r2SCAN+rVV10 gives wurtzite AlN with Ca on 12.5% of the cation sites and Ti on 12.5% of the cation sites (stress-free, one quasi-random Al36Ca6Ti6N48 cell) (remark: this method missed its lab check) an optical permittivity perpendicular to c of 4.94 and an optical permittivity along c of 5.20. transition-state theory on ωB97M-V//r2SCAN+rVV10 gives the reaction N-H* + MoO2Cl2 → N-MoO2Cl* + HCl at a full inhibitor layer of benzenethiol (bound by PhSH + NH2* → C6H5S* + NH3; 3.4 per nm²), less one molecule per cell, on amorphous Si3N4 with 4.3×10¹⁴ cm⁻² NH2 and 4.3×10¹⁴ cm⁻² NH (at a gas pressure of 10 Pa, in a 1.16 nm² simulation cell) (remark: not checked against measurements; its edge-sharing tetrahedra may be unusually reactive; one patch of a glass that a learned potential made; other bonds change too; the slab has a lower form; with estimated vibrations) a log10 of the reverse rate constant in s⁻¹ (400 °C) of 5.1, a Arrhenius activation energy of desorption of the gaseous product (400 °C) of 0.66 eV and a log10 of the rate constant of desorption of the gaseous product in s⁻¹ (400 °C) of 10.1. transition-state theory with Eckart tunneling on ωB97M-V//ωB97X-D3(BJ) gives the gas-phase oxidative addition Ru(chd)(CO)2 + H2 → RuH2(chd)(CO)2 (chd: 1,3-cyclohexadiene) (remark: this method missed its lab check on rates; in ωB97M-V at 300 °C it's limited by collisions, so only an upper bound; a lower saddle may exist; overstated, as the saddle lies below the reactants; may be far slower at low pressure) a log10 of the reaction probability per collision (100 °C, high-pressure limit) of 0.0, a log10 of the reaction probability per collision (200 °C, high-pressure limit) of 0.0, a log10 of the reaction probability per collision (300 °C, high-pressure limit) of -0.1 and a log10 of the reaction probability per collision (400 °C, high-pressure limit) of -0.4. optB86b-vdW predicts that an antiparallel bilayer of CdI2-type CaCl2 on InSe in AbbA CbA stacking (sites lettered from the bottom, anions in capitals, strained to a common lattice) (remark: not checked against measurements) has an electrostatic potential step (vacuum above minus below) of 130.0 mV, an interlayer shear mode of rigid layers of 17.5 cm-1 and an interlayer breathing mode of rigid layers of 31.6 cm-1. optB88-vdW//r2SCAN+rVV10 predicts that the reaction HfCl4 → HfCl3* + Cl* on amorphous MoO3 with 4.1 OH/nm² (model of the native oxide on Mo) (simulation cell cross-section 1.46 nm²) (remark: r2SCAN+rVV10 missed its lab check on barriers; from a constrained structure, not a true saddle; one patch of a glass that a learned potential made) has an activation barrier (from the adsorbed state) of 0.42 eV and a transition-state energy (relative to the separated reactants) of -0.68 eV. DFT-r2SCAN predicts that the N_O defect in a-In-Ga-O (In/Ga = 2/1) (on a threefold-coordinated O site with Ga (1.87, 1.92 Å) and In (2.24 Å) neighbors in the pristine host) (remark: a learned potential made the glass; not checked against measurements, and a related check on crystals missed; a single hole may be bound too weakly; one site in one model; may include the glass's own relaxation) has an effective correlation energy U of -0.91 eV. DD-PBE0 on HSE06 geometries predicts that the hafnium vacancy (VHf) in HfSiO4 (space group I4_1/amd) (charge -1, spin 1/2, about C1 symmetry, nucleus: O with 1 Si at 1.69 Å and 1 Hf at 2.36 Å, with the most spin) (remark: this charge is never the stable one) has an isotropic ¹⁷O hyperfine coupling a of -42.2 MHz, an axial ¹⁷O hyperfine coupling b (A∥ = a + 2b) of -132 MHz, a quadrupole coupling eQVzz/h of ¹⁷O of -14.9 MHz and a net spin on the atom (in its Voronoi cell) of 0.892 electrons. a collision-limit estimate on ωB97M-V//PBE0-D3(BJ) gives the gas-phase reaction PdCl2 → PdCl + Cl (remark: not checked against measurements; spin-orbit coupling is treated only roughly) a log10 of an upper bound on the high-pressure rate constant in s⁻¹ (200 °C) of -5.4, a log10 of an upper bound on the high-pressure rate constant in s⁻¹ (300 °C) of -1.6 and a log10 of an upper bound on the high-pressure rate constant in s⁻¹ (400 °C) of 1.1. transition-state theory on rev-vdW-DF2//r2SCAN+rVV10 gives BCl3 adsorbed on non-crystalline HfO2 with 6.7 surface OH groups per square nanometer (at a gas pressure of 10 Pa, in a 1.19 nm² simulation cell) (remark: not checked against measurements; includes a surface proton's move; one patch of a glass that a learned potential made) a log10 of the equilibrium fractional coverage by the intact molecule, ignoring reactions (250 °C) of 0.0. a mean-field microkinetic model on RPBE//rev-vdW-DF2 (worse than guessing on published processes) predicts that the thermal ALD cycle Mo(PF3)6 → purge → SiH2I2 → purge for MoSi2 on Si-terminated MoSi2(112) of the tetragonal phase (doses: 10 Pa for 2 s then 100 Pa for 10 s, with 5 s purges) (remark: this model missed its lab check; saturation is unsure, as dense layers rebuild the surface; no growth of MoSi2; that may be false, as this functional puts deposition too far uphill) has a net Mo growth per cycle (100 °C) of 0.00 atoms/nm², a net Si growth per cycle (100 °C) of 0.00 atoms/nm², a net Mo growth per cycle (200 °C) of 0.00 atoms/nm², a net Si growth per cycle (200 °C) of 0.00 atoms/nm², a net Mo growth per cycle (300 °C) of 0.00 atoms/nm² and a net Si growth per cycle (300 °C) of 0.00 atoms/nm². HISS predicts that an antimony–gold defect pair (SbSi–AuSi) in diamond cubic Si (space group Fd-3m) (μ_tot(q = 0) = 2 μB, μ_tot(q = -1) = 1 μB) (remark: the spin is unsure; such values missed their lab check) has an emission width at 0 K (electron capture at charge 0) of 0.11 eV and an emission width at 0 K (hole capture at charge -1) of 0.12 eV. HSE06 on r2SCAN geometries gives an In atom (bonded to 6 O; 3.69 Å from the defect) at interstitial H (charge +1; as a hydroxyl; nearest metals In at 2.6 Å, Ga at 2.8 Å, In at 2.8 Å, Ga at 3.0 Å and Ga at 3.0 Å) in amorphous In-Ga oxide (In:Ga = 1:1) (remark: such values missed their lab check, which had only other elements; a learned potential made the glass) a quadrupole coupling C_Q of ¹¹⁵In of -230 MHz. r2SCAN+rVV10 predicts that the reaction Ru(EtCp)2 → C14H17Ru* + H* (by C-H scission, on the surface's metal atoms; Ru(EtCp)2 = bis(ethylcyclopentadienyl)ruthenium) at a full inhibitor layer of bis(dimethylamino)dimethylsilane (bound by SiMe2(NMe2)2 → SiC4H12N* + C2H6N*; 1.1 per nm²), less one molecule per cell, on clean TiN(100) (simulation cell cross-section 1.78 nm²) (remark: not checked against measurements; from a constrained structure, not a true saddle) has a transition-state energy (relative to the separated reactants) of 0.21 eV, an activation barrier (from the adsorbed state) of 1.35 eV and a shift of the transition-state energy by the inhibitor (inhibited less uninhibited surface, each at its best site) of -0.11 eV. HSE06-D3//r2SCAN+rVV10 predicts that HfI4 adsorbed on OH-terminated amorphous Al2O3 (7.2 OH nm⁻²) (adsorbed without dissociation, 0.90/nm²) (remark: not checked against measurements; one small patch, and a learned potential made the glass; the surface is metastable, as it has a lower form; a bond of the surface opens) has an adsorption energy (negative if bound) of -2.81 eV. DFT-PBEsol gives SrIrGe3 (space group I4mm) (r2SCAN structure) a mean Fermi velocity of 6.48 ×10⁵ m/s. DFT-r2SCAN gives YNi2Ge2 (space group I4/mmm) (cell and coordinates from the r²SCAN meta-GGA) a product ρλ of resistivity and mean free path (constant mean free path, along a) of 12.4 ×10⁻¹⁶ Ω m², a product ρλ of resistivity and mean free path (constant mean free path, along c) of 9.40 ×10⁻¹⁶ Ω m² and a product ρλ of resistivity and mean free path (constant mean free path, from the conductivity's mean over directions) of 11.2 ×10⁻¹⁶ Ω m². RPBE ΔSCF on r2SCAN+rVV10 geometries gives a C atom (bonded to O and Mo; one of 4 alike) of intact adsorbed Mo(CO)6 on bare NiAl(110) (coverage 1.08 per nm²) (remark: not checked against measurements; at best metastable, as a reacted form is lower) a core-level C 1s binding-energy shift (relative to C bonded to O and Mo in gaseous hexacarbonylmolybdenum, after adding the adsorbate-free surface's work function) of -2.40 eV. LC-ωPBE-D3(BJ)/SMD//B3LYP-D4 gives the attack of OH⁻ on Si(OH)3-OAl(OH)2(H2O) (a cluster representing aluminum silicate) that breaks the Si–O bond in water (associative pathway, 3 additional explicit waters, etchant concentration 1 mol/L) (remark: this method missed its lab check; the change with temperature is unreliable; the metal has fewer neighbors than in many solids, so may react far more easily than its film; the metal may hold too few waters; forms with a further bridge, which can be much lower, were left out) a log10 of the Eyring rate per bond in s⁻¹ (80 °C, 1 mol/L of etchant) of -3.6. DD-RSH-CAM predicts that an interstitial ruthenium atom (Ru_i) in rhombohedral YOF (space group R-3m) (remark: a lower state may be missing; less sure for a partly filled d or f shell; an unsure finite-size correction; the carriers may be the host's own; a charge may not be stable; the host's gap may be too wide; this method missed its lab check) has a transition level above valence band (+5/+4) of 1.44 eV and a transition level below conduction band (+5/+4) of 7.08 eV. rev-vdW-DF2 gives cyclo-[CH(SiI3)CHCHCHCH] on Si-terminated CoSi2(111) (remark: this method missed its lab check) an adsorption energy (negative if bound) of -1.14 eV and a formation energy (against HI(g), SiH4(g), CH4(g) and H2(g)) of 2.67 eV. r2SCAN-D4//ωB97X-D3(BJ) predicts that the gas-phase dissociation SnF4(thf) → SnF3(thf) + F (thf: tetrahydrofuran) (remark: not checked against measurements) has a bond dissociation energy at 0 K of 4.77 eV. DFT-PBEsol predicts that wurtzite-structure AlN containing 16.7 at.% magnesium and 8.33 at.% vanadium relative to total cations (0 GPa, one Al36Mg8V4N48 quasirandom supercell, spatially uniform +P to −P switching through P6_3/mmc) (remark: the same calculation in r2SCAN+rVV10 missed its lab check; real films switch at far lower fields) has an intrinsic coercive field from the path's steepest slope (forward) of 19.3 MV/cm and an intrinsic coercive field from the path's steepest slope (backward) of 18.4 MV/cm. transition-state theory on rev-vdW-DF2//r2SCAN+rVV10 gives the reaction AlMe2(OiPr) → AlMe(OiPr)* + Me* (AlMe2(OiPr) = isopropoxodimethylaluminium) at a full inhibitor layer of butanethiol (bound by BuSH → C4H9* + S* + ½ H2; 2.7 per nm²) on clean (110) surface of tungsten (at a gas pressure of 10 Pa, in a 1.48 nm² simulation cell) (remark: not checked against measurements; from a constrained structure, not a true saddle; the inhibitors move aside, over an unknown barrier; the product can fall back, so it assumes a further step that takes 1 s; the top may be a constrained point on the way into the layer; with estimated vibrations) a log10 of the net rate per site in s⁻¹, ignoring competing reactions (150 °C) of -6.7, a log10 of the net rate per site in s⁻¹, ignoring competing reactions (250 °C) of -8.4 and a log10 of the net rate per site in s⁻¹, ignoring competing reactions (350 °C) of -9.6. rev-vdW-DF2//r2SCAN+rVV10 gives HfCl4 adsorbed on a full inhibitor layer of butanethiol (bound by BuSH + OH* → C4H9S* + H2O; 2.7 per nm²) on non-crystalline TiO2 with 4.1 surface OH groups per square nanometer (simulation cell cross-section 1.46 nm²) (remark: not checked against measurements; one patch of a glass that a learned potential made) a molecular adsorption energy (negative if bound) of -1.67 eV. scalar-relativistic r2SCAN gives the isolated neutral Mo–Re diatomic system (screened-to-unscreened ratio of the internuclear potential, for the lowest state found) (remark: not checked against measurements; lacks spin-orbit coupling, which matters here) a screening function (1.8 Å apart) of -5.38e-05 and a screening function (2 Å apart) of -0.000117. ωB97M-V//r2SCAN+rVV10 gives the reaction PhSH → SPh* + H* (by S-H scission, opening one of the surface's Si-O bonds; PhSH = benzenethiol) on non-crystalline SiO2 with 4.1 surface OH groups per square nanometer (simulation cell cross-section 1.45 nm²) (remark: r2SCAN+rVV10 missed its lab check on barriers; one patch of a glass that a learned potential made; the slab has a lower form) an activation barrier (from the adsorbed state) of 1.68 eV and a transition-state energy (relative to the separated reactants) of 0.69 eV. ωB97X-D3(BJ) predicts that gaseous OsI3⁺ (triplet, cation of: osmium triiodide) has a zero-point energy of 0.060 eV. r2SCAN-D4/SMD//B3LYP-D4 gives the formation of SiF(GeH3)3 and H2 from HF and SiH(GeH3)3 in aqueous solution (1 mol dm⁻³ in pure water, undissociated forms, no explicit solvent) (remark: checked against only a few measurements; the continuum hydrates HF too weakly) a Gibbs energy of reaction at 25 °C of -76.3 kJ/mol. LAK + Landauer transport gives C substituting for Si at the (110) twin boundary in MnP-type NiSi (1.47 solute atoms per nm²) (remark: the same calculation in r2SCAN missed its lab check on pure metals' clean boundaries) a specific resistance added to the clean boundary's of 0.38 fΩ m², a specific resistance of 1.57 fΩ m², a mean electron reflection probability of 48.4 % and a Landauer conductance per area of 0.3092 ×10¹⁵ S/m². DFT-r2SCAN predicts that potassium at the carbon position (KC) in beta-SiC (charge state +3) has a displacement of K from the lattice site of 0.00 Å. RPBE//rev-vdW-DF2 predicts that the reaction SiH2* → SiH* + H* on Si-terminated ZrSi2(021) (axes c < a < b) has an activation barrier from the adsorbed reactant of 0.26 eV. PBEsol on r2SCAN geometries predicts that the model's 6 N atoms bonded to five Ti and one Hf in the electrode in a stack of amorphous HfO2 between TiN(001) electrodes with 5.2 more O per nm² (remark: atoms' shifts narrowly missed their lab check; one small model of the interface; the stack has a lower, rebuilt form) has a mean initial-state N 1s binding-energy shift (relative to the mean line inside the electrode) of -0.56 eV, a lowest initial-state N 1s binding-energy shift (relative to the mean line inside the electrode) of -0.67 eV and a highest initial-state N 1s binding-energy shift (relative to the mean line inside the electrode) of -0.47 eV.